DFT results

| Compound | Space group | System | Method | Remark | Result |
|---|---|---|---|---|---|
| LaCe2In2 | Imm2 | +0.8% uniaxial strain along [100] | GGA-PBEsol | - | density of states within about 0.2 eV of the Fermi level 2.486 states/eV per atom; spin polarisation near the Fermi level 60.66 %; largest spin moment on one atom 0.664 μB; energy relative to the unstrained cell 0.198 meV/atom; uniaxial stress, positive in tension 0.169 GPa |
| Ba2TaSnO6 | P4/mmm | - | GGA-PBEsol | - | density of states within about 0.2 eV of the Fermi level 0.104 states/eV per atom; shear modulus (Hill average) 79.53 GPa; Young's modulus (Hill average) 198.3 GPa; elastic constant C11 299.8 GPa; elastic constant C12 78.80 GPa; elastic constant C13 60.79 GPa |
| CrIr3 | P63/mmc | +2.25% uniaxial strain along [0001] | DFT-LDA | - | density of states within about 0.2 eV of the Fermi level 0.870 states/eV per atom; largest spin moment on one atom 0.000 μB; spin polarisation near the Fermi level 24.72 % |
| MoIrCo5Al | Amm2 | - | AM05 | - | density of states within about 0.2 eV of the Fermi level 1.180 states/eV per atom |
| Ca4Pd3PtZn2 | C2 | - | AM05 | - | density of states within about 0.2 eV of the Fermi level 0.403 states/eV per atom |
| RuCo3Cu | R3m | - | MS1 | - | density of states within about 0.2 eV of the Fermi level 0.849 states/eV per atom; spin polarisation near the Fermi level -17.88 %; largest spin moment on one atom 1.776 μB |
| V6MnRu | P4/mmm | - | r²SCAN | - | density of states within about 0.2 eV of the Fermi level 0.811 states/eV per atom |
| CuSnBi | I4mm | - | BEEF-vdW | - | density of states within about 0.2 eV of the Fermi level 0.476 states/eV per atom |
| Ir8FeCo | Cmmm | - | GGA-PBEsol | - | density of states within about 0.2 eV of the Fermi level 1.017 states/eV per atom; spin polarisation near the Fermi level 2.96 %; largest spin moment on one atom 2.248 μB |
| Hf3Mn4Al | R-3m | - | LAK | - | density of states within about 0.2 eV of the Fermi level 0.921 states/eV per atom; spin polarisation near the Fermi level -54.53 %; largest spin moment on one atom 3.459 μB |
| CoNi2Se4 | C2/m | - | GGA-PBEsol | - | density of states within about 0.2 eV of the Fermi level 0.635 states/eV per atom |
| Y2Ir2Co | Immm | 15 GPa | GGA-PBEsol | - | density of states within about 0.2 eV of the Fermi level 0.976 states/eV per atom; spin polarisation near the Fermi level -44.17 %; largest spin moment on one atom 0.842 μB |
| YPd2Mg3 | P6/mmm | - | HSE03 | - | density of states within about 0.2 eV of the Fermi level 0.548 states/eV per atom |
| FePdS2 | P-6m2 | - | HSE | - | density of states within about 0.2 eV of the Fermi level 0.317 states/eV per atom; spin polarisation near the Fermi level 60.99 %; largest spin moment on one atom 3.081 μB |
| ScNiC2 | Amm2 | - | r²SCAN | - | density of states within about 0.2 eV of the Fermi level 0.305 states/eV per atom; mean Fermi velocity 3.350 10⁵ m/s; shear modulus (Hill average) 104.2 GPa; Young's modulus (Hill average) 262.6 GPa; Poisson's ratio (Hill average) 0.260; longitudinal speed of sound in a polycrystal 8.006 km/s |
| ZnScPdNi | F-43m | - | r²SCAN | - | density of states within about 0.2 eV of the Fermi level 0.637 states/eV per atom; mean Fermi velocity 5.268 10⁵ m/s |
| Hg2SeTe | Pmmn | - | GGA-PBEsol | - | density of states within about 0.2 eV of the Fermi level 0.516 states/eV per atom |
| Zn6Sn | R-3m | - | LAK | - | density of states within about 0.2 eV of the Fermi level 0.269 states/eV per atom |
| VCr2B4 | Immm | - | r²SCAN | - | density of states within about 0.2 eV of the Fermi level 0.568 states/eV per atom |
| Hf2VTe6 | C2/m | - | AM05 | doubtful: the run may have ended in a false, metastable or unconverged electronic or spin state | density of states within about 0.2 eV of the Fermi level 0.798 states/eV per atom; largest spin moment on one atom 0.000 μB |
| ScHf4Fe5 | P4/mmm | using the ScTa4Fe5 cell parameters | TPSS | - | density of states within about 0.2 eV of the Fermi level 0.279 states/eV per atom |
| Ta3Cr5 | Cmmm | +3% uniaxial strain parallel to [010] | DFT-LDA | - | density of states within about 0.2 eV of the Fermi level 0.688 states/eV per atom |
| CrB | Cmcm | +1.5% shear strain between [001] and [100] | HSE | - | density of states within about 0.2 eV of the Fermi level 0.414 states/eV per atom; mean Fermi velocity 4.891 10⁵ m/s; energy relative to the unstrained cell 1.801 meV/atom; shear stress 4.778 GPa |
| LaAuCdAs2 | P3m1 | - | GGA-PBEsol | - | density of states within about 0.2 eV of the Fermi level 0.030 states/eV per atom; elastic constant C11 134.5 GPa; elastic constant C12 45.15 GPa; elastic constant C13 29.06 GPa; elastic constant C33 84.36 GPa; elastic constant C44 -11.68 GPa |
| HfZrTaSe6 | Cm | - | r²SCAN | - | density of states within about 0.2 eV of the Fermi level 0.321 states/eV per atom |
| ZrTaS2Te2 | P3m1 | - | SOGGA | - | density of states within about 0.2 eV of the Fermi level 0.591 states/eV per atom |
| ScNi2Pt2Au | Imm2 | under biaxial strain of +2.4% in the (001) plane, other dimensions fixed | r²SCAN | - | density of states within about 0.2 eV of the Fermi level 0.772 states/eV per atom; mean in-plane stress, positive in tension 8.958 GPa |
| C54 titanium disilicide | - | shear strain of +1.5% between the [100] and [001] directions | SCAN | - | density of states within about 0.2 eV of the Fermi level 0.349 states/eV per atom |
| AgCrRh2 | P4/mmm | - | GGA-PBEsol | - | density of states within about 0.2 eV of the Fermi level 1.018 states/eV per atom; mean Fermi velocity 4.057 10⁵ m/s; shear modulus (Hill average) 85.86 GPa; Young's modulus (Hill average) 227.3 GPa; elastic constant C11 407.8 GPa; elastic constant C12 100.1 GPa |
| KBiNb2O6 | I-42m | - | GGA-PBEsol | - | density of states within about 0.2 eV of the Fermi level 0.331 states/eV per atom |
| cobalt monoboride (CoB) | P-6m2 | using the RuB cell parameters | WC | - | density of states within about 0.2 eV of the Fermi level 0.703 states/eV per atom; mean Fermi velocity 2.585 10⁵ m/s; spin polarisation near the Fermi level -19.18 %; largest spin moment on one atom 0.418 μB |
| Zr6CuBi2 | P-62m | - | rev-vdW-DF2 | - | density of states within about 0.2 eV of the Fermi level 0.863 states/eV per atom |